DFT results

Zn-for-S substitution in a freestanding 2H-phase MoS2 monolayer
functional: HSE06
remark: such sites, shapes and spins missed their lab check
total magnetic moment (spin only) in charge state +1: 1 μB
separation between the Zn atom and its closest neighbour, Mo, for q = +1: 2.66 Å
net Bader charge of Zn in the +1 charge state: 0.49 e
total magnetic moment (spin only) in charge state 0: 2 μB
separation between the Zn atom and its closest neighbour, Mo, for q = 0: 2.65 Å
net Bader charge of Zn in the 0 charge state: 0.44 e

rutile GeO2 (P42/mnm), Al on Ge's site next to F on O's site, charge 0
functional: r2SCAN
remark: such values missed their lab check
initial-state O 1s core-level binding energy shift relative to the pristine crystal for an atom 1.9 Å from the defect center: -0.28 eV
initial-state O 1s BE shift vs. the perfect crystal (avg. of 2 atoms, 2.1 Å from defect center): -0.46 eV
initial-state O 1s core-level binding energy shift relative to the pristine crystal for an atom 2.2 Å from the defect center: -0.60 eV
initial-state Ge 2p core-level binding energy shift relative to the pristine crystal for an atom 2.3 Å from the defect center: 0.34 eV
initial-state O 1s core-level binding energy shift relative to the pristine crystal for an atom 2.8 Å from the defect center: -0.59 eV
initial-state Ge 2p core-level binding energy shift relative to the pristine crystal for an atom 2.8 Å from the defect center: 0.34 eV

β-trisilicon tetranitride, Pb_Si center, charge -1, spin 1/2, about Cs symmetry, nucleus: N with 2 Si at 1.66 Å and 1 Pb at 2.13 Å, 2.13 Å from the atom with the most spin
functional: HSE06
remark: this charge is never the stable one
net p-electron spin within the atom's projector augmented-wave sphere: 0.066 electrons

loss of one H atom from adsorbed CH3C(CH2)O to the Pt(111) surface, leaving CH3C(CH)O* and H*
functional: harmonic transition-state theory on rev-vdW-DF2
remark: this method missed its lab check on barriers
log10 of the forward rate coefficient in s⁻¹ at 200 °C: 8.1
log10 of the forward rate coefficient in s⁻¹ at 300 °C: 9.0
log10 of the forward rate coefficient in s⁻¹ at 400 °C: 9.6
log10 of the site-normalized backward rate constant in s⁻¹ at unit coverages, 300 °C: 6.6

bare m-ZrO2(001), etch step CH3F(g) → CH3 (on 1 O) + F (on 2 Zr) (CH3F breaking its C-F bond), simulation cell of 1.07 nm²
functional: r2SCAN+rVV10
remark: the surface is metastable, as it has a lower form
change in the slab's outward dipole per simulation cell from the unreacted surface to the products before desorption: 0.15 e Å

InN(0001)-2×2, N adatom structure, H-covered, reaction Al(CH3)3(g) + H* → Al(CH3)2* + CH4(g) (exchange with a surface group; the molecule's C atom bonds to the surface group's H atom, and the rest of the molecule stays on the surface) at a surface N adatom, A = 1.30 nm² per surface cell
functional: rev-vdW-DF2//r2SCAN+rVV10
remark: not checked against measurements
forward barrier from an intermediate state: 1.67 eV
transition-state energy relative to the separated reactants: -0.64 eV
reverse barrier height with respect to an intermediate: 1.26 eV

InP (indium monophosphide) (F-43m), titanium on the indium sublattice at the P-core 90° Shockley partial dislocation, Burgers vector 1/6⟨112⟩, line along ⟨110⟩, glide plane (111), core structure: glide set, with the double-period reconstruction, one defect per 16.7 Å of line
functional: r2SCAN
remark: this method missed its lab check in Si
dislocation binding energy of the defect with charge 0, positive if attractive: 0.22 eV
dislocation binding energy of the defect with charge +1, positive if attractive: 0.15 eV

C-substituted BP (F-43m, P-site dopant fraction 6.25%, dopant concentration 2.7×10²¹ cm⁻³), periodic charge-neutral doping, pristine r2SCAN lattice constants, SOC not included
functional: LAK on r2SCAN geometries
remark: not checked against measurements
dopant scattering strength for holes 0.48 eV from the band edge at scattering vector 0.98 Å⁻¹, as rms matrix element times cell volume: 5 eV Å³

clean silver (111) surface, ordered monolayer of the alkyne C6H10 (R-C≡CH → RCC* + ½ H2, R = butyl), 4.63 molecules/nm², 1 per cell
functional: optB88-vdW on rev-vdW-DF2 geometries
remark: not checked against measurements; noisy by about 0.05 eV
WF of the uncoated surface: 4.78 eV

Al8SbAs7 (F-43m), B_Sb center, atomically ordered alloy
functional: DD-RSH-CAM
r_min(B–Al), charge state q = 0: 2.12 Å
displacement of B from the lattice site in charge state 0: 0.13 Å
r_min(B–Al), charge state q = -1: 2.10 Å
displacement of B from the lattice site in charge state -1: 0.08 Å
r_min(B–Al), charge state q = -2: 2.07 Å
displacement of B from the lattice site in charge state -2: 0.02 Å

the aqueous conversion of [Ti(C2O4)2(OH)(H2O)]⁻ (distorted octahedral, singlet, ligand bound by 4 carboxyl O) to [Ti(C2HO4)(C2O4)(OH)2]⁻ (octahedral, singlet, ligand bound by 4 carboxyl O, protonated at carboxyl O), balanced by liquid water; ligand, in any protonation state: oxalate
functional: LC-ωPBE-D3(BJ)/SMD//B3LYP-D4 with no outer waters
remark: not checked against measurements
standard Gibbs free energy change at 25 °C: 12.5 kJ mol⁻¹

amorphous oxide of In and Ga in the atomic ratio 2:1, Ga atom (neighbours O at 1.85, 1.87 and 1.87 Å; H at 1.58 Å; nearest metal Ga at 2.88 Å; 1.58 Å from the defect) at interstitial H (charge -1; as H on metal; nearest metals Ga at 1.6 Å, In at 2.3 Å, In at 2.9 Å, In at 3.5 Å and In at 3.6 Å)
functional: HSE06 on r2SCAN geometries
remark: such values missed their lab check; a learned potential made the glass; usually not the lowest form at this charge; includes a lasting rearrangement of the glass
⁷¹Ga quadrupole coupling C_Q (eQV_zz/h): -23.1 MHz
asymmetry parameter η of the electric field gradient tensor: 0.52